DFT results

- AuCu2 (space group I4/mmm), Ag substituting for Au, 6.25% Ag: HSE06 density of states within about 0.4 eV of the Fermi level 0.256 states/eV per atom
- CoCu2 (space group I4/mmm, #139), Fe_Cu center, 25% Fe: r²SCAN density of states within about 0.4 eV of the Fermi level 0.612 states/eV per atom, spin polarisation near the Fermi level -57.75 %, net spin moment of the cell 6.497 μB, largest spin moment on one atom 2.972 μB
- A15 AuTa3 (space group Pm-3n, #223), Bi_Ta center, 1 in 24: optB86b-vdW density of states within about 0.4 eV of the Fermi level 0.980 states/eV per atom
- Cr3Ta4 (space group P6/mmm, #191): GGA-PBEsol density of states within about 0.4 eV of the Fermi level 0.846 states/eV per atom